DFT results

bare Mo(110) slab, MoCl5 adsorbed on a full inhibitor layer of bis(dimethylamino)dimethylsilane (bound by SiMe2(NMe2)2 → SiC6H17N2* + ½ H2; 2.0 per nm²), less one molecule per cell,, surface cell area 1.54 nm²; r²SCAN+rVV10 (remark: the inhibitors move aside, over an unknown barrier); closest Cl···Mo contact, Cl of the molecule to Mo of the surface 2.52 Å; smallest adsorbate–substrate Mo–Mo separation 2.57 Å; precursor Mo height relative to the top of the undisturbed layer (highest heavy atom) -2.6 Å; Q_Bader(adsorbate) -2.18 e